Simulation summary

SevenNet-l3i5 (machine-learned potential) predicts that PbGa$_2$O$_4$ in Cc, no. 9 has a formation energy from the elements of -1.67 eV atom⁻¹.
DFT (PBE) gives Nb$_3$HfO$_8$ in Imm2, no. 44 an electronic DOS in a window of about ±0.4 eV centered on the Fermi energy of 0.272 states/eV per atom.
SevenNet-0 (machine-learned potential) predicts that TaWMoN$_3$ in R3, no. 146 has a bulk modulus B of 317 GPa.
DFT (PBEsol) predicts that PbRu$_3$O$_8$ in C2/m, no. 12 (-2% uniaxial strain parallel to [001]) has an a-axis length of 9.160 angstrom, a unit-cell edge length b of 6.466 angstrom, a lattice parameter c of 4.569 angstrom, a mass per unit volume of 7.836 g/cm^3, a mean distance to the closest neighbouring atom of 1.954 angstrom and a shortest O–X distance (X in the first shell) of 1.904 angstrom.
rev-vdW-DF2 predicts that Ge8SSe7 in Pm (+1.5% biaxial strain in the (001) plane) has a calculated E$_g$ of 0.89 eV.
SevenNet-0 (machine-learned potential) gives HfNbN$_2$ in P$\bar{3}$m1, no. 164 a bulk modulus B of 298 GPa.
DFT (PBEsol) gives ordered Cd$_3$As$_{1.5}$P$_{0.5}$ in R$\bar{3}$m, no. 166 a mean atomic volume of 24.7 Å^3/atom.
DFT (PBEsol) gives CdHgSSe in P3m1 (+0.8% uniaxial strain along [0001]) a mean atomic volume of 26.9 Å^3/atom.
PBE+D3(BJ) gives BiPTe$_2$ in P3m1, no. 156 a mass per unit volume of 7.369 g/cm^3, a mean distance to the closest neighbouring atom of 2.885 angstrom, an a-axis length of 4.131 angstrom, a lattice parameter c of 22.65 angstrom and a first-shell ⟨d⟩ at the P site of 2.823 angstrom.
HSE06@PBE predicts that PtPdF$_8$ in C2, no. 5 (+1% uniaxial strain parallel to [100]) (remark: doubtful: the step to a band edge, which was taken from another method's bands, may not hold here) has a calculated E$_g$ of 2.23 eV.
rSCAN predicts that an isolated sheet of ZrSn$_3$S$_8$ (+1.2% in-plane biaxial strain) has an electron band mass of 0.39 m_e.
DFT (PBE) predicts that MnFe2Pd3 in Pmmm has an electronic DOS in a window of about ±0.2 eV centered on the Fermi energy of 0.597 states/eV per atom, a spin polarization near E$_F$ of -55.23 % and a largest on-site spin moment of 3.689 μB.
r2SCAN meta-GGA gives WAsI in P$\bar{6}$m2, no. 187 (remark: doubtful: it includes the strain energy of another functional's geometry) a formation energy from the elements of 0.49 eV atom⁻¹.
PW91 gives WRe$_3$ in P4/mmm, no. 123 an electronic DOS in a window of about ±0.2 eV centered on the Fermi energy of 0.913 states/eV per atom.
DFT (PBEsol) gives KFeSe$_2$ in C2/c, no. 15 a mean atomic volume of 25.6 Å^3/atom.
DFT (PBE) gives CuGaSSe in Cc, no. 9 ((001) plane strained biaxially by -0.75%) a strain-induced change in total energy of 0.631 meV per atom and an avg. in-plane stress (+ = tension) of -0.653 GPa.
GFN1-xTB (tight binding) predicts that Si$_2$CGe in I$\bar{4}$2d, no. 122 ((001) plane strained biaxially by -1%) has a mean atomic volume of 15.9 Å^3/atom.
DFT-LDA gives WRh in Pm$\bar{3}$m, no. 221 (lattice fixed to that of WMo) an electronic DOS in a window of about ±0.2 eV centered on the Fermi energy of 1.808 states/eV per atom and an average Fermi velocity of 3.793 10⁵ m/s.
r2SCAN meta-GGA gives Mg$_2$IrNiO$_6$ in P2$_1$/c, no. 14 a largest on-site spin moment of 1.570 μB.
r2SCAN+D3(BJ)-ATM predicts that ordered YGaAl$_{0.5}$In$_{0.5}$N$_3$ in P1, no. 1 (P1 atomic arrangement with 71% mixed pairs) has a calculated E$_g$ of 2.64 eV.
rev-vdW-DF2 gives GaBAs$_2$ in P$\bar{6}$m2, no. 187 a formation energy from the elements of 0.67 eV atom⁻¹.
DFT-LDA predicts that a nanosheet of VWS2Te2 (using the WMoS2Te2 cell parameters) has a net magnetic moment μ of 0.00 μ_B/atom.
rVV10 predicts that ordered W$_{0.5}$Mo$_{0.5}$SeTe in P3m1, no. 156 ((0001) plane strained biaxially by +2.25%) has a lowest zone-centre optic mode frequency (negative when imaginary) of 13.85 cm-1.
AM05 gives L10 PtNi in P4/mmm, no. 123 (external pressure of 4 GPa) an electronic DOS in a window of about ±0.2 eV centered on the Fermi energy of 1.896 states/eV per atom.